Simulation summary

compound & symmetry & functional & E$_f$ [eV per atom] \\
\hline
ordered Mg$_{0.4}$Hg$_{0.6}$Se & I$\bar{4}$m2 & PBEsol & -0.59 \\